Calculated properties

compound; space group; method; remark; relative energy vs. the I-42m ordering with 100% heteroatomic pairs [meV/atom]
Na2Se4SnZn; Fmm2, No. 42; HSEsol; doubtful: it includes the strain energy of another functional's geometry; 22.88